When Rb2PdAsP [P21/m] is calculated with rMS-RPBEl, the ΔH_mix relative to Rb2PdP2 (Cmcm) and Rb2PdAs2 (Cmcm) is 8.538 meV atom⁻¹.